thermal ALD of CoSi2 on Co/Si-terminated CoSi2(110) from Co(iPr-dad)2, then SiH3Cl, doses: 10 Pa for 2 s then 100 Pa for 10 s, with 5 s purges, iPr-dad: 1,4-diisopropyl-1,4-diazabutadiene by a mean-field microkinetic model on rev-vdW-DF2 (worse than guessing on published processes) (remark: this model missed its lab check; the model has no sink for the precursor's carbon, so any that stays limits growth; saturation is unsure, as dense layers rebuild the surface; no growth of CoSi2, with solid C favoured; that may be false, as this functional puts deposition too far uphill; not yet steady) => net growth per cycle (GPC) of Co at 100 °C 0.00 atoms/nm², net growth per cycle (GPC) of Si at 100 °C 0.00 atoms/nm²
Co thermal ALD on Co(0001) with Co(CO)3(NO) as the precursor and CH3CH(CH3)OH as the co-reactant, doses: 10 Pa for 2 s then 100 Pa for 10 s, with 5 s purges by a mean-field microkinetic model on optB88-vdW//rev-vdW-DF2 (worse than guessing on published processes) (remark: this model missed its lab check; the model has no sink for the precursor's carbon, so any that stays limits growth; no growth of Co, with solid CoN (which is unstable to its elements at 300 °C, and so stands for an impure film) favoured; that may be false, as this functional puts deposition too far uphill) => net growth per cycle (GPC) of Co at 100 °C 0.00 atoms/nm²